iron tantalum oxide (FeTaO4) (F222) by r²SCAN-L => magnetic moment 0.00 μB per atom
HfNi5 intermetallic (Cmmm), lattice fixed to that of HfPd5 by HSE12s => magnetic moment 0.75 μB per atom